Simulation summary

RaTa2O6 (Cmcm) by r²SCAN → κ_lat along the a axis at 300 K from the phonon Boltzmann equation in r2SCAN 4.78 W m-1 K-1, lattice thermal conductivity along the b axis at 300 K (BTE, r2SCAN) 1.21 W m-1 K-1, κL along c at 300 K (r2SCAN-BTE) 1.24 W m-1 K-1, Λ50 at 300 K (phonon BTE, r2SCAN) 3.2 nm, directionally averaged lattice thermal conductivity κl at 300 K for a monoisotopic composition (Peierls–Boltzmann equation, r2SCAN) 2.41 W m-1 K-1, relative weight of four-phonon processes in the scattering of heat-conducting phonons at 300 K (r2SCAN Boltzmann transport) 9.1 %
BiInSe3 (P21/m, #11) by r2SCAN+rVV10 → κ_lat along the a axis at 300 K from the phonon Boltzmann equation in r2SCAN 0.87 W m-1 K-1, lattice thermal conductivity along the b axis at 300 K (BTE, r2SCAN) 1.40 W m-1 K-1, κL along c at 300 K (r2SCAN-BTE) 0.94 W m-1 K-1, Λ50 at 300 K (phonon BTE, r2SCAN) 18.3 nm, directionally averaged lattice thermal conductivity κl at 300 K for a monoisotopic composition (Peierls–Boltzmann equation, r2SCAN) 1.07 W m-1 K-1, relative weight of four-phonon processes in the scattering of heat-conducting phonons at 300 K (r2SCAN Boltzmann transport) 8.0 %
TaI4 (C2/m, #12) by r2SCAN+rVV10 → κ_lat along the a axis at 300 K from the phonon Boltzmann equation in r2SCAN 0.63 W m-1 K-1, lattice thermal conductivity along the b axis at 300 K (BTE, r2SCAN) 3.39 W m-1 K-1, κL along c at 300 K (r2SCAN-BTE) 0.54 W m-1 K-1, Λ50 at 300 K (phonon BTE, r2SCAN) 17.3 nm, directionally averaged lattice thermal conductivity κl at 300 K for a monoisotopic composition (Peierls–Boltzmann equation, r2SCAN) 1.52 W m-1 K-1, relative weight of four-phonon processes in the scattering of heat-conducting phonons at 300 K (r2SCAN Boltzmann transport) 11.3 %
La2TeS2 (P-3m1, #164) by r2SCAN+rVV10 → κ_lat along the a axis at 300 K from the phonon Boltzmann equation in r2SCAN 4.65 W m-1 K-1, lattice thermal conductivity along the b axis at 300 K (BTE, r2SCAN) 4.65 W m-1 K-1, κL along c at 300 K (r2SCAN-BTE) 5.42 W m-1 K-1, Λ50 at 300 K (phonon BTE, r2SCAN) 35.1 nm, directionally averaged lattice thermal conductivity κl at 300 K for a monoisotopic composition (Peierls–Boltzmann equation, r2SCAN) 4.97 W m-1 K-1, relative weight of four-phonon processes in the scattering of heat-conducting phonons at 300 K (r2SCAN Boltzmann transport) 9.0 %
Lu6WO12 (R-3) by r²SCAN → κ_lat along the a axis at 300 K from the phonon Boltzmann equation in r2SCAN 3.83 W m-1 K-1, lattice thermal conductivity along the b axis at 300 K (BTE, r2SCAN) 3.83 W m-1 K-1, κL along c at 300 K (r2SCAN-BTE) 5.02 W m-1 K-1, Λ50 at 300 K (phonon BTE, r2SCAN) 61.3 nm, directionally averaged lattice thermal conductivity κl at 300 K for a monoisotopic composition (Peierls–Boltzmann equation, r2SCAN) 4.23 W m-1 K-1, relative weight of four-phonon processes in the scattering of heat-conducting phonons at 300 K (r2SCAN Boltzmann transport) 14.6 %
Cu2ZnSiSe3S (Cm, #8) by r²SCAN → κ_lat along the a axis at 300 K from the phonon Boltzmann equation in r2SCAN 5.57 W m-1 K-1, lattice thermal conductivity along the b axis at 300 K (BTE, r2SCAN) 5.19 W m-1 K-1, κL along c at 300 K (r2SCAN-BTE) 5.56 W m-1 K-1, Λ50 at 300 K (phonon BTE, r2SCAN) 163.2 nm, directionally averaged lattice thermal conductivity κl at 300 K for a monoisotopic composition (Peierls–Boltzmann equation, r2SCAN) 5.45 W m-1 K-1, relative weight of four-phonon processes in the scattering of heat-conducting phonons at 300 K (r2SCAN Boltzmann transport) 11.5 %
Cu2GeO3 (Cmc21, #36) by r²SCAN → κ_lat along the a axis at 300 K from the phonon Boltzmann equation in r2SCAN 2.75 W m-1 K-1, lattice thermal conductivity along the b axis at 300 K (BTE, r2SCAN) 1.87 W m-1 K-1, κL along c at 300 K (r2SCAN-BTE) 1.68 W m-1 K-1, Λ50 at 300 K (phonon BTE, r2SCAN) 5.6 nm, directionally averaged lattice thermal conductivity κl at 300 K for a monoisotopic composition (Peierls–Boltzmann equation, r2SCAN) 2.11 W m-1 K-1, relative weight of four-phonon processes in the scattering of heat-conducting phonons at 300 K (r2SCAN Boltzmann transport) 21.8 %
Fe3Si2O8 (P21/c, #14) by r²SCAN (remark: without scattering by spins) → κ_lat along the a axis at 300 K from the phonon Boltzmann equation in r2SCAN 5.13 W m-1 K-1, lattice thermal conductivity along the b axis at 300 K (BTE, r2SCAN) 6.60 W m-1 K-1, κL along c at 300 K (r2SCAN-BTE) 5.25 W m-1 K-1, directionally averaged lattice thermal conductivity κl at 300 K for a monoisotopic composition (Peierls–Boltzmann equation, r2SCAN) 5.65 W m-1 K-1, largest principal value of the r2SCAN BTE lattice thermal conductivity tensor at 300 K 6.60 W m-1 K-1
ordered Mg0.25Zn0.75O (Cm, #8) by r²SCAN → κ_lat along the a axis at 300 K from the phonon Boltzmann equation in r2SCAN 26.72 W m-1 K-1, lattice thermal conductivity along the b axis at 300 K (BTE, r2SCAN) 32.00 W m-1 K-1, κL along c at 300 K (r2SCAN-BTE) 26.51 W m-1 K-1, Λ50 at 300 K (phonon BTE, r2SCAN) 118.9 nm, directionally averaged lattice thermal conductivity κl at 300 K for a monoisotopic composition (Peierls–Boltzmann equation, r2SCAN) 30.61 W m-1 K-1, relative weight of four-phonon processes in the scattering of heat-conducting phonons at 300 K (r2SCAN Boltzmann transport) 8.1 %
Cd2BeO3 (Cmc21) by r²SCAN → κ_lat along the a axis at 300 K from the phonon Boltzmann equation in r2SCAN 4.93 W m-1 K-1, lattice thermal conductivity along the b axis at 300 K (BTE, r2SCAN) 5.62 W m-1 K-1, κL along c at 300 K (r2SCAN-BTE) 6.09 W m-1 K-1, Λ50 at 300 K (phonon BTE, r2SCAN) 69.1 nm, directionally averaged lattice thermal conductivity κl at 300 K for a monoisotopic composition (Peierls–Boltzmann equation, r2SCAN) 5.61 W m-1 K-1, relative weight of four-phonon processes in the scattering of heat-conducting phonons at 300 K (r2SCAN Boltzmann transport) 15.4 %
BaIn2Sb4 (Pnma, #62) by r²SCAN → κ_lat along the a axis at 300 K from the phonon Boltzmann equation in r2SCAN 0.69 W m-1 K-1, lattice thermal conductivity along the b axis at 300 K (BTE, r2SCAN) 1.33 W m-1 K-1, κL along c at 300 K (r2SCAN-BTE) 0.44 W m-1 K-1, Λ50 at 300 K (phonon BTE, r2SCAN) 16.6 nm, directionally averaged lattice thermal conductivity κl at 300 K for a monoisotopic composition (Peierls–Boltzmann equation, r2SCAN) 0.82 W m-1 K-1, relative weight of four-phonon processes in the scattering of heat-conducting phonons at 300 K (r2SCAN Boltzmann transport) 11.4 %; vs experiment: thermal conductivity 1.7 W/(m K) (polycrystal, 298 K, ingot sample, total, approximate)
alpha-NaFeO2-type SrHfN2 (R-3m) by r²SCAN → κ_lat along the a axis at 300 K from the phonon Boltzmann equation in r2SCAN 7.68 W m-1 K-1, lattice thermal conductivity along the b axis at 300 K (BTE, r2SCAN) 7.68 W m-1 K-1, κL along c at 300 K (r2SCAN-BTE) 5.55 W m-1 K-1, Λ50 at 300 K (phonon BTE, r2SCAN) 10.2 nm, directionally averaged lattice thermal conductivity κl at 300 K for a monoisotopic composition (Peierls–Boltzmann equation, r2SCAN) 7.00 W m-1 K-1, relative weight of four-phonon processes in the scattering of heat-conducting phonons at 300 K (r2SCAN Boltzmann transport) 13.8 %
AgCdInS3 (Cm, #8) by r2SCAN+rVV10 → κ_lat along the a axis at 300 K from the phonon Boltzmann equation in r2SCAN 0.96 W m-1 K-1, lattice thermal conductivity along the b axis at 300 K (BTE, r2SCAN) 1.50 W m-1 K-1, κL along c at 300 K (r2SCAN-BTE) 0.87 W m-1 K-1, Λ50 at 300 K (phonon BTE, r2SCAN) 9.6 nm, directionally averaged lattice thermal conductivity κl at 300 K for a monoisotopic composition (Peierls–Boltzmann equation, r2SCAN) 1.12 W m-1 K-1, relative weight of four-phonon processes in the scattering of heat-conducting phonons at 300 K (r2SCAN Boltzmann transport) 39.0 %
LiGe3SbTe5 (R3m, #160) by r2SCAN+rVV10 → κ_lat along the a axis at 300 K from the phonon Boltzmann equation in r2SCAN 1.25 W m-1 K-1, lattice thermal conductivity along the b axis at 300 K (BTE, r2SCAN) 1.25 W m-1 K-1, κL along c at 300 K (r2SCAN-BTE) 0.48 W m-1 K-1, Λ50 at 300 K (phonon BTE, r2SCAN) 6.7 nm, directionally averaged lattice thermal conductivity κl at 300 K for a monoisotopic composition (Peierls–Boltzmann equation, r2SCAN) 1.00 W m-1 K-1, relative weight of four-phonon processes in the scattering of heat-conducting phonons at 300 K (r2SCAN Boltzmann transport) 15.0 %
Cd2ZnS3 (Imm2, #44) by r2SCAN+rVV10 → κ_lat along the a axis at 300 K from the phonon Boltzmann equation in r2SCAN 10.31 W m-1 K-1, lattice thermal conductivity along the b axis at 300 K (BTE, r2SCAN) 8.49 W m-1 K-1, κL along c at 300 K (r2SCAN-BTE) 9.02 W m-1 K-1, Λ50 at 300 K (phonon BTE, r2SCAN) 130.8 nm, directionally averaged lattice thermal conductivity κl at 300 K for a monoisotopic composition (Peierls–Boltzmann equation, r2SCAN) 9.67 W m-1 K-1, relative weight of four-phonon processes in the scattering of heat-conducting phonons at 300 K (r2SCAN Boltzmann transport) 26.9 %
MgSnAsP (I212121) by r²SCAN → κ_lat along the a axis at 300 K from the phonon Boltzmann equation in r2SCAN 12.81 W m-1 K-1, lattice thermal conductivity along the b axis at 300 K (BTE, r2SCAN) 13.38 W m-1 K-1, κL along c at 300 K (r2SCAN-BTE) 13.88 W m-1 K-1, Λ50 at 300 K (phonon BTE, r2SCAN) 217.9 nm, directionally averaged lattice thermal conductivity κl at 300 K for a monoisotopic composition (Peierls–Boltzmann equation, r2SCAN) 13.78 W m-1 K-1, Γ_4ph/Γ_total of heat-carrying phonons (r2SCAN, 300 K) 8.51 %
SrBiO3 (R3, #146) by r²SCAN → κ_lat along the a axis at 300 K from the phonon Boltzmann equation in r2SCAN 2.49 W m-1 K-1, lattice thermal conductivity along the b axis at 300 K (BTE, r2SCAN) 2.49 W m-1 K-1, κL along c at 300 K (r2SCAN-BTE) 2.06 W m-1 K-1, Λ50 at 300 K (phonon BTE, r2SCAN) 28.7 nm, directionally averaged lattice thermal conductivity κl at 300 K for a monoisotopic composition (Peierls–Boltzmann equation, r2SCAN) 2.35 W m-1 K-1, relative weight of four-phonon processes in the scattering of heat-conducting phonons at 300 K (r2SCAN Boltzmann transport) 8.9 %
CuAu-ordered Ga0.5Al0.5As (P-4m2, #115) by r2SCAN+rVV10 → κ_lat along the a axis at 300 K from the phonon Boltzmann equation in r2SCAN 45.30 W m-1 K-1, lattice thermal conductivity along the b axis at 300 K (BTE, r2SCAN) 45.30 W m-1 K-1, κL along c at 300 K (r2SCAN-BTE) 39.51 W m-1 K-1, Λ50 at 300 K (phonon BTE, r2SCAN) 268.2 nm, directionally averaged lattice thermal conductivity κl at 300 K for a monoisotopic composition (Peierls–Boltzmann equation, r2SCAN) 44.15 W m-1 K-1, relative weight of four-phonon processes in the scattering of heat-conducting phonons at 300 K (r2SCAN Boltzmann transport) 10.3 %; vs experiment: Ga0.5Al0.5As (alloy, F-43m): thermal conductivity 11 W/(m K) (alloy)
TlEr3Te2 (Immm) by r2SCAN+rVV10 (remark: without scattering by electrons; metallic, and in good metals electrons carry most of the heat; the lattice part leaves out scattering by electrons, so may be too high) → κ_lat along the a axis at 300 K from the phonon Boltzmann equation in r2SCAN 8.58 W m-1 K-1, lattice thermal conductivity along the b axis at 300 K (BTE, r2SCAN) 16.22 W m-1 K-1, κL along c at 300 K (r2SCAN-BTE) 7.97 W m-1 K-1, directionally averaged lattice thermal conductivity κl at 300 K for a monoisotopic composition (Peierls–Boltzmann equation, r2SCAN) 11.08 W m-1 K-1, largest principal value of the r2SCAN BTE lattice thermal conductivity tensor at 300 K 16.22 W m-1 K-1
Au2ThF8 (P-1) by r2SCAN+rVV10 → κ_lat along the a axis at 300 K from the phonon Boltzmann equation in r2SCAN 2.20 W m-1 K-1, lattice thermal conductivity along the b axis at 300 K (BTE, r2SCAN) 1.48 W m-1 K-1, κL along c at 300 K (r2SCAN-BTE) 2.65 W m-1 K-1, Λ50 at 300 K (phonon BTE, r2SCAN) 13.7 nm, directionally averaged lattice thermal conductivity κl at 300 K for a monoisotopic composition (Peierls–Boltzmann equation, r2SCAN) 2.53 W m-1 K-1, relative weight of four-phonon processes in the scattering of heat-conducting phonons at 300 K (r2SCAN Boltzmann transport) 11.9 %
Ra8In8O19 (Cm, #8) by r²SCAN → κ_lat along the a axis at 300 K from the phonon Boltzmann equation in r2SCAN 1.55 W m-1 K-1, lattice thermal conductivity along the b axis at 300 K (BTE, r2SCAN) 1.19 W m-1 K-1, κL along c at 300 K (r2SCAN-BTE) 1.76 W m-1 K-1, Λ50 at 300 K (phonon BTE, r2SCAN) 29.6 nm, directionally averaged lattice thermal conductivity κl at 300 K for a monoisotopic composition (Peierls–Boltzmann equation, r2SCAN) 1.50 W m-1 K-1, relative weight of four-phonon processes in the scattering of heat-conducting phonons at 300 K (r2SCAN Boltzmann transport) 10.4 %
Nd2Mo4O15 (P-1) by r²SCAN → κ_lat along the a axis at 300 K from the phonon Boltzmann equation in r2SCAN 0.90 W m-1 K-1, lattice thermal conductivity along the b axis at 300 K (BTE, r2SCAN) 0.85 W m-1 K-1, κL along c at 300 K (r2SCAN-BTE) 0.71 W m-1 K-1, Λ50 at 300 K (phonon BTE, r2SCAN) 2.9 nm, directionally averaged lattice thermal conductivity κl at 300 K for a monoisotopic composition (Peierls–Boltzmann equation, r2SCAN) 0.82 W m-1 K-1, relative weight of four-phonon processes in the scattering of heat-conducting phonons at 300 K (r2SCAN Boltzmann transport) 33.4 %
Ho5Pt2Te2 (Cmce, #64) by r²SCAN (remark: without scattering by electrons; metallic, and in good metals electrons carry most of the heat; the lattice part leaves out scattering by electrons, so may be too high) → κ_lat along the a axis at 300 K from the phonon Boltzmann equation in r2SCAN 0.98 W m-1 K-1, lattice thermal conductivity along the b axis at 300 K (BTE, r2SCAN) 1.07 W m-1 K-1, κL along c at 300 K (r2SCAN-BTE) 1.13 W m-1 K-1, directionally averaged lattice thermal conductivity κl at 300 K for a monoisotopic composition (Peierls–Boltzmann equation, r2SCAN) 1.06 W m-1 K-1, largest principal value of the r2SCAN BTE lattice thermal conductivity tensor at 300 K 1.13 W m-1 K-1
SrMgCoN2 (C2/m) by r²SCAN (remark: without scattering by spins) → κ_lat along the a axis at 300 K from the phonon Boltzmann equation in r2SCAN 6.96 W m-1 K-1, lattice thermal conductivity along the b axis at 300 K (BTE, r2SCAN) 7.96 W m-1 K-1, κL along c at 300 K (r2SCAN-BTE) 7.45 W m-1 K-1, directionally averaged lattice thermal conductivity κl at 300 K for a monoisotopic composition (Peierls–Boltzmann equation, r2SCAN) 8.24 W m-1 K-1, largest principal value of the r2SCAN BTE lattice thermal conductivity tensor at 300 K 10.00 W m-1 K-1